DFT results

[HSE06] rutile GeO2, complex of an interstitial H atom and an As dopant on a Ge site, charge +1, spin 1/2, about C1 symmetry, nucleus: H with 1 O at 0.99 Å, part of the defect, 2.52 Å from the atom with the most spin (remark: this charge is never the stable one): weakest principal component of the ¹H hyperfine interaction = 3.11 MHz, ¹H principal hyperfine coupling constant (intermediate in magnitude) = -8.16 MHz, ¹H principal hyperfine coupling constant (largest in magnitude) = -16.7 MHz